Calculated properties

Ga$_4$NP$_2$As (space group Pmm2) by DFT (PBEsol) => formation energy per atom -0.30 eV per atom
L21 ZrAu$_2$In by vdW-DF2 (remark: without LO-TO splitting) => highest Γ-point phonon frequency 102 cm^-1
Mg$_3$CdO$_4$ (space group Pmmm), -0.75% uniaxial strain along [100] by DD-RSH-CAM => calculated VBM–CBM gap 5.09 eV
MgZn$_5$Se$_2$Te$_4$ (space group P3m1) by DFT (PBEsol) => θ$_D$^el 225.4 K
Hg$_3$Ga$_3$TeSe$_2$I$_3$ (space group P31m) by PET-MAD-S 1.6+D3(BJ) (machine-learned potential) => K$_0$ 25 GPa
ScInSb$_2$Te$_6$ (space group Imm2) by hybrid DFT (HSE06) (remark: doubtful: it relaxed to a cell whose proportions differ from the given one's by over 8%) => formation energy per atom -0.34 eV per atom
tetragonal copper cadmium germanium selenide, +0.8% uniaxial strain along [100] by HSE12s => V/N 23.5 A^3/atom
SrCaMgPAs (space group Cmc21), at 1.5 GPa by DFT (LDA) => V/N 23.7 A^3/atom
Li$_2$CaOTe (space group P4/mmm) by HSE12s => calculated smallest valence-to-conduction band gap at the same k-point 3.080 eV
Ba$_2$RuRhGe$_2$ (space group P$\bar{4}$m2), +1% uniaxial strain along [100], other dimensions held by hybrid DFT (HSE06) => frequency of the lowest Γ-point optical mode (negative values denote imaginary frequencies) 63.39 cm^-1
Li$_2$RuIn (space group F$\bar{4}$3m) by HSE12 => V/N 15.2 A^3/atom
RhCu (space group P4/mmm) by DFT (LDA) => V/N 12.3 A^3/atom
Hf2Mo (space group Cmcm) by AM05 => D(E) averaged from about 0.2 eV below to about 0.2 eV above E$_F$ 1.135 states/eV per atom
Sc$_2$InAl$_3$N$_6$ (space group P3m1) by hybrid DFT (HSE06) => calculated VBM–CBM gap 2.40 eV
Hf3Zn (space group P4/mmm) by hybrid DFT (HSE06) => formation energy per atom -0.09 eV per atom
NaLiZrSe$_3$ (space group C2/m), -1.6% biaxial strain in the (001) plane by MS0 => calculated smallest valence-to-conduction band gap at the same k-point 1.694 eV